With r2SCAN meta-GGA, we obtain for Pd6CdZn3 (P21/m) a formation energy of -0.5 eV atom⁻¹.

With HSE06 hybrid DFT, we obtain for Be2GeP4Sn (No. 82) a valence band complexity factor N_v*K* from HSE06 of 1.2, a HSE06 hole effective mass along the lightest direction of 0.39 m_0, a m_h* in the heaviest direction (HSE06) of 0.44 m_0, a HSE06 minimum direct VB1–VB2 splitting near the VBM of 0.06 eV, an assured HSE06 complexity factor for holes of 1.2 and an assured DOS mass m_d* for holes from HSE06 of 0.46 m_0.

Calculations on the CdCoIn2(001) surface (No. 136) (spin polarization neglected) with RPBE yield a surface energy of 0.7 J/m^2.

Calculations on P2Pt8Y (No. 12) with r2SCAN meta-GGA yield a shear modulus μ of 54 GPa and a Young modulus of 148 GPa.

Calculations on Cs2I6O18Pd (No. 148) with HSE06 hybrid DFT yield a theoretical minimum direct energy gap of 3.25 eV.

With r2SCAN meta-GGA, we obtain for the C40 Si2Ta(10-13) surface a surface energy of 2.4 J/m^2.

Calculations on B7ReY3 (No. 63) with r2SCAN meta-GGA yield a magnetization M of 0.0 μB per atom.

With r²SCAN+rVV10, we obtain for Nb2SeTe2 (No. 11) a shear modulus μ of 22 GPa and a Young modulus of 55 GPa.